Simulation summary

harmonic transition-state theory on rev-vdW-DF2 gives CH3CH2I(ads) → CH2CH2I(ads) + H(ads) on Ir(111) at a CO precoverage of 7.8 nm⁻² (1.03 nm² surface supercell) (remark: this method missed its lab check on clean surfaces' barriers; the barrier may be too high, as the path starts above the reactants' lowest state; the layer rearranges into a higher form than its reference, and a lower one may exist) a log10(reaction probability per collision from the gas) at 300 °C, site blocking by the layer ignored of -11.7.
PBE0-D3(BJ) on r2SCAN+rVV10 geometries gives the reaction Si-O + HCl → Si-Cl + H-O of one molecule with one Si-O bond in compacted amorphous SiO2 (lowest of all such bonds tested) (remark: barely checked against measurements; the glass is a bond-switching model; probably about 0.2 eV too low, to judge by coupled cluster on molecules; a higher saddle may lie on the way) an E_TS (vs. free gas + empty glass) of 0.68 eV.
r2SCAN on r2SCAN+rVV10 geometries predicts that a C atom (bonded to 3 H and N; one of 4 alike) of intact adsorbed SiMe2(NMe2)2 on hydroxylated anatase TiO2(001), with 4.7 terminal OH per nm² (coverage 0.78 per nm²) (remark: the real surface's full reconstruction is left out; at best metastable, as a reacted form is lower) has a C Bader charge (ground state) of 0.33 e, a Bader charge of C with the core hole (hole charge included) of -0.81 e, a Bader electrons gained by the adsorbate upon core-hole creation (overestimates the charge transfer) of 0.14 and a spread of the C 1s initial-state shifts across like atoms (highest minus lowest) of 0.21 eV.
HSE predicts that the (Nb_Hf + Sr_Hf) complex in monoclinic hafnium(IV) oxide (P2_1/c) (charge -2, spin 1/2, about C1 symmetry, nucleus: Hf with 7 O at 2.04 to 2.25 Å, 3.55 Å from the atom with the most spin) (remark: hardly checked against measurements for such a metal; the isotropic part lacks core polarization) has a ¹⁷⁷Hf Fermi contact hyperfine interaction of 6.25 MHz and a ¹⁷⁷Hf dipolar HFC A_dip (A∥ = A_iso + 2A_dip) of 0.28 MHz.
LAK on r2SCAN geometries gives an O atom (bonded to 2 In and 1 Zn; 3.08 Å from the defect) at an O vacancy (charge +2; the missing O was bonded to 1 In, 1 Ga and 1 Zn; nearest metals Ga at 2.2 Å, In at 2.5 Å, Zn at 2.6 Å, In at 3.1 Å and Ga at 3.5 Å) in a-In–Ga–Zn–O with cation ratio In:Ga:Zn = 3:2:1 (remark: such values missed their lab check; a learned potential made the glass) a ¹⁷O quadrupole coupling constant (C_Q) of 3.58 MHz.
r²SCAN gives heavily Si-doped GaAlAs2 (P-4m2) with 6.25% substitution on the Ga sublattice (6.8×10²⁰ cm⁻³) (ordered alloy, periodically repeated neutral dopants, lattice constants fixed at the undoped r2SCAN values, no SOC) (remark: not checked against measurements) a number of free electrons per dopant atom of 1.
RPBE on rescaled r2SCAN geometries gives an additional C atom in a-Ta4N (single cell, most stable site, Ta neighbors at 2.12, 2.14, 2.31, 2.32, 2.32, 2.52 Å, ZPE not included) (remark: not checked against measurements; a learned potential made the glass) a ΔE_sol per atom at the most stable site, referenced to diamond of -1.51 eV.
r2SCAN on r2SCAN+rVV10 geometries predicts that a surface Ga atom (bonded to H and 3 N; 0.1 Å above the adsorbate-free surface's top heavy atom; one of 2 alike) beside reacted Si2H6 (split into H4Si2 (on N) and 2 × H (on Ga)) on clean (10-10)-oriented GaN surface (at a coverage of 1.01/nm²) (remark: other products may be lower) has a Ga Bader charge (ground state) of 1.46 e and a Bader charge of Ga with the core hole (hole charge included) of 1.77 e.
ωB97M-V//r2SCAN+rVV10 predicts that SiMe3Cl adsorbed on diamond(111), with one H on each top C atom (1.14 intact molecules per nm²) (remark: not checked against measurements) has an adsorbate binding energy E_b (more negative = stronger binding) of -0.41 eV.
PBEsol ΔSCF on HSE06 geometries predicts that an O atom (bonded to 1 H at 0.99 Å and 2 In at 2.26 to 2.30 Å; bonded to the added H; 4.5 Å into the bixbyite In2O3 from the interface) at Mg on In's site with added H (charge 0; 3.8 Å into the bixbyite In2O3 from the interface) in a stack of amorphous Al2O3 on the (001) surface of bixbyite In2O3 (remark: atoms' shifts narrowly missed their lab check; one small model of the interface) has a core-level O 1s binding-energy shift (relative to the mean line inside the bixbyite In2O3 without the defect) of 1.34 eV, an initial-state part of the O 1s shift (relative to the mean line inside the bixbyite In2O3 without the defect) of 0.56 eV and a final-state (screening) part of the O 1s shift (relative to the mean line inside the bixbyite In2O3 without the defect) of 0.78 eV.
harmonic transition-state theory on RPBE//rev-vdW-DF2 gives the Si2Cl6* → 2 SiCl3* step on the Si-terminated NiSi2(111) surface at a precoverage of 5.2 CO per nm² (1.15 nm² surface supercell) (remark: only an estimate, as no saddle converged; may be too fast, as any rise to the separated fragments isn't counted) a log10(reaction probability per collision from the gas) at 300 °C, site blocking by the layer ignored of -25.3.
r2SCAN ΔSCF on r2SCAN+rVV10 geometries gives a C atom (bonded to H and 2 C, and to Mo of the surface; C-C 1.49 Å, C-surface Mo 2.09 Å; one of 2 alike) of intact adsorbed Mo(C6H6)2 on adsorbate-free Mo (110) facet (at a coverage of 0.89/nm²) (remark: not checked against measurements; partly dissociated, with a bond stretched by over 18%) a core-level C 1s binding-energy shift (relative to C bonded to H, 2 C and Mo in gaseous Mo(C6H6)2, after adding the adsorbate-free surface's work function) of -1.51 eV, an initial-state part of the C 1s shift (relative to C bonded to H, 2 C and Mo in gaseous Mo(C6H6)2, after adding the adsorbate-free surface's work function) of 0.97 eV and a final-state (screening) part of the C 1s shift (relative to C bonded to H, 2 C and Mo in gaseous Mo(C6H6)2, after adding the adsorbate-free surface's work function) of -2.48 eV.
r2SCAN with HSE06 band edges gives Pd on Al's site in GaAl3P4 (P-43m) (an ordered alloy) (remark: less sure for a partly filled d or f shell) a (1+/0) thermodynamic transition level above the valence band edge of 0.57 eV, a (1+/0) thermodynamic transition level below the conduction band edge of 1.74 eV, a (0/1-) thermodynamic transition level above the valence band edge of 1.19 eV, a (0/1-) thermodynamic transition level below the conduction band edge of 1.12 eV, a (1-/2-) thermodynamic transition level above the valence band edge of 1.94 eV and a (1-/2-) thermodynamic transition level below the conduction band edge of 0.37 eV.
RPBE//rev-vdW-DF2 predicts that the reaction Rh(acac)(cod)* → Rh(cod)* + acac* on Rh(211) precovered with 7.9 NH per nm² (1.78 nm² cell, acac: acetylacetonate, cod: 1,5-cyclooctadiene) (remark: the reactant is unbound in this method, so this means little) has an energy barrier for the surface reaction from the adsorbed initial state of 1.35 eV.
r2SCAN+rVV10 predicts that an M-phase (P21/c) HfO2 (001) film with 6 layers of metal ions and vacuum on both sides (dopants in the surface cation layer: 1 Ce for Hf in a bare 2×1 cell of 53 Å²) (remark: not checked against measurements) has a mean change on doping in the bond vectors of cation layer 1, counted from the face near the dopants of 0.17 angstrom, a mean change on doping in the bond vectors of cation layer 2, counted from the face near the dopants of 0.05 angstrom, a mean change on doping in the bond vectors of cation layer 3, counted from the face near the dopants of 0.02 angstrom, a mean change on doping in the bond vectors of cation layer 4, counted from the face near the dopants of 0.01 angstrom, a mean change on doping in the bond vectors of cation layer 5, counted from the face near the dopants of 0.01 angstrom and a mean change on doping in the bond vectors of cation layer 6, counted from the face near the dopants of 0.01 angstrom.
PBEsol (partly with r2SCAN force constants) + T-matrix and Boltzmann transport predicts that an As_Si center in β-trisilicon tetranitride (P6_3/m) (q = -3, As relaxed off-site to a vacancy–interstitial-like geometry, no electron–phonon scattering, defect density 1e20 cm⁻³, T = 300 K, relaxation time approximation) (remark: the same calculation in r2SCAN missed its lab check on dopants that give free carriers; the defect's scattering is probably a little low; this method makes the pure crystal's conductivity far too high) has a frequency below which phonons carry 50% of the heat of 3.0 THz and a phonon mean free path at 50% cumulative thermal conductivity of 69 nm.
harmonic transition-state theory on r2SCAN+rVV10//rev-vdW-DF2 predicts that W(C2H4)Cl5(a) → WCl5(a) + C2H4(a) on the tungsten (110) surface (remark: the same calculation in rev-vdW-DF2 missed its lab check on barriers; the path may rise further; only an estimate, as no saddle converged) has a log10 of the forward rate coefficient in s⁻¹ at 200 °C of 12.1, a log10 of the forward rate coefficient in s⁻¹ at 300 °C of 12.1, a log10 of the forward rate coefficient in s⁻¹ at 400 °C of 12.1 and a log10(k_rev/s⁻¹) at 300 °C, per site at unit coverages of -21.5.
r²SCAN predicts that the (Sc_Mg + H_i) complex in B1 magnesium monoxide (charge 0, C3v symmetry, local vibrational mode: the 2nd highest of 2, 2-fold degenerate) has a harmonic frequency ω of 1601 cm^-1 and a harmonic frequency with the defect's H replaced by D of 1154 cm^-1.
HISS gives the (Y_Al + V_O) complex in α-aluminum(III) oxide (M_tot = 1 μ_B at q = +1, M_tot = 0 μ_B at q = 0) (remark: such values missed their lab check) a relaxation energy in charge state +1, from the equilibrium geometry of charge state 0 of 1.54 eV, a Huang-Rhys parameter for charge state +1, from the relaxed geometry of charge state 0 of 23, an effective vibrational energy ħΩ of the charge +1 state along the +1/0 configuration coordinate of 60 meV, a relaxation energy in charge state 0, from the equilibrium geometry of charge state +1 of 1.50 eV, a Huang-Rhys parameter for charge state 0, from the relaxed geometry of charge state +1 of 22 and an effective vibrational energy ħΩ of the charge 0 state along the +1/0 configuration coordinate of 61 meV.
r²SCAN predicts that nickel diffusion via vacancies in vanadium(III) nitride (VN) (P-6m2) (on the V sublattice, in a pair with one V vacancy) (remark: not checked against measurements; activation energies built on it missed their lab check) has a barrier to migration parallel to the (001) plane of 2.06 eV, an upper bound on the migration barrier for three-dimensional diffusion of 2.72 eV and an energy of the highest solute–vacancy exchange transition state above the lowest-energy solute–vacancy pair of 1.71 eV.
ωB97M-V/SMD//B3LYP-D4 predicts that the aqueous cleavage of the Si-H bond of Si(OSiH3)2(SiH3)-H (a cluster model of silicon's native oxide) by F⁻ with NH4⁺ (3 additional explicit water molecules, 1 M preassociated etchant, associative pathway) (remark: this method missed its lab check) has a gas-phase electronic energy component of the Gibbs free energy of activation at 25 °C of 9.1 kJ/mol, an implicit solvation term in ΔG‡ (25 °C) of 4.0 kJ/mol, a ZPE correction to the activation free energy at 25 °C of -7.4 kJ/mol, a thermal enthalpy component of the free energy barrier at 25 °C of 0.2 kJ/mol and an entropic component of the activation free energy (−TΔS, 25 °C) of 57.1 kJ/mol.
r2SCAN ΔSCF gives an N atom (bonded to 6 Ti at 2.05 to 2.14 Å; 3.0 Å from the defect's centre; 1.1 Å into the electrode from the electrode's outer plane that the polarization points towards) at C on N's site (1.1 Å into the electrode from the electrode's outer plane that the polarization points towards) in a stack of TiN(111)/o-Hf0.5Zr0.5O2/TiN(111) capacitor with 5.6 excess O atoms/nm² (remark: atoms' shifts narrowly missed their lab check; one small model of the interface; the oxide has a head-to-head domain wall) a N 1s BE (vs. E_F, calibrated to one measured line) of 397.54 eV and a shift in the nitrogen 1s binding energy from its average in the interior of the electrode in the structure without the defect of 0.57 eV.
HSE06 on r2SCAN+rVV10 geometries gives layered hexagonal Al0.75Sc0.25N co-doped with 8.33 cat% Zn and 8.33 cat% Hf, held flat (fully relaxed, single Al28Sc12Hf4Zn4N48 SQS) (remark: not checked against measurements) a VBM position with the wurtzite VBM as zero, anion-aligned of 0.64 eV and a CBM offset from the wurtzite phase with alignment at the anions of -0.13 eV.
HSE gives a Re_Al center in wurtzite aluminium nitride (M_tot = 2 μ_B at q = +2, M_tot = 1 μ_B at q = +1) an offset ΔQ of the potential energy curve minima for charge states +2 and +1 of 2.28 amu^½ Å and a maximum atomic displacement between charge states +2 and +1 of 0.15 angstrom.
r²SCAN gives an In atom (bonded to 5 O; 3.39 Å from the defect) at an O vacancy (charge +2; the missing O was bonded to 3 In and 1 Zn; nearest metals Zn at 1.3 Å, In at 2.3 Å, In at 2.4 Å, In at 2.9 Å and Zn at 3.2 Å) in In-Zn-O in the amorphous phase (In:Zn at. ratio 5:1) (remark: such values missed their lab check, which had only other elements; a learned potential made the glass; includes a lasting rearrangement of the glass) an indium-115 quadrupolar coupling C_Q of 155 MHz and an electric field gradient asymmetry parameter of 0.60.
HSE predicts that an added Si atom (bonded to 1 O at 1.62 Å and 3 Si at 2.23 to 2.37 Å; 0.3 Å into the amorphous SiO2 from the interface) at Si on C's site (charge +1; spin moment 1 μB; 0.3 Å into the amorphous SiO2 from the interface) in a stack of SiO2 on 4H-SiC(1-100) (remark: one small model of the interface) has a ground-state intrinsic atomic orbital charge q_IAO of Si of 0.54 e.
G0W0@ωB97X-D3(BJ)//ωB97X-D3(BJ) predicts that gaseous AlH3(OMe2) (name: (dimethyl ether)trihydridoaluminium) (remark: not checked against measurements) has an IE of occupied level 8, numbered from the top with degenerate levels merged of 17.8 eV, an IE of occupied level 9, numbered from the top with degenerate levels merged of 18.4 eV, an IE of occupied level 10, numbered from the top with degenerate levels merged of 22.8 eV, an IE of occupied level 11, numbered from the top with degenerate levels merged of 24.9 eV and an IE of occupied level 12, numbered from the top with degenerate levels merged of 33.9 eV.
CCSD(T)//ωB97X-D3(BJ) gives the gas-phase insertion SiH2I2 + SiHCl → SiH2ISiHClI (remark: the same calculation in ωB97M-V missed its lab check on activation energies; its basis overbinds saddles with such heavy atoms, so the barrier is probably too low) an enthalpic barrier at 298 K from infinitely separated reactants along the singlet reaction path of -11.8 kJ/mol.
r2SCAN+rVV10//rev-vdW-DF2 gives the reaction Co(tmeda)(CH3)Cl* → Co(tmeda)Cl* + CH3* on Co(0001) (tmeda: tetramethylethylenediamine) (remark: this method puts whole depositions too far uphill; a pose with a barely broken bond is lower) an energy change of the surface reaction, each species adsorbed on its own of -0.61 eV.
ωB97M-V on a saddle from the learned potential OrbMol-v2 gives the gas-phase protolysis ZrF4 + (CH3)2NNH2 → Zr(CH3N(CH3)NH)F3 + HF (remark: not checked against measurements; DFT didn't confirm this saddle) a singlet TS electronic energy with respect to the isolated reactants of 22.4 kJ/mol.
HISS predicts that a threefold-coordinated Ga atom with one dangling bond and three N neighbours, near the interface between SiO2 and the polar faces of GaN (0.7 Å into the GaN from interface 1, the Ga face, (0001), of GaN against SiO2, total charge 0, reaction: among the atoms of Ga-H + HF, a step that breaks Ga-H and F-H and forms Ga-F, Ga-H and H-H) (remark: one path at one site in one model; a more direct path may be much lower; an end point may not be fully relaxed; r2SCAN's zero-point terms may not suit the hybrids; not checked against measurements) has a TS energy vs. isolated neutral passivated site + HF(g) of -0.39 eV.
ωB97M-V/C-PCM//B3LYP-D4 with no outer waters predicts that the formation of [Au(C3H2O4)2]⁻ from [Au(C3H3O4)(OH)(H2O)2]⁺ and C3H2O4²⁻ in aqueous solution with release of 3 H2O (ligand, in any protonation state: malonate) (remark: the same calculation in ωB97M-V/SMD missed its lab check) has a log stability constant (log₁₀ K) at 25 °C of 38.9.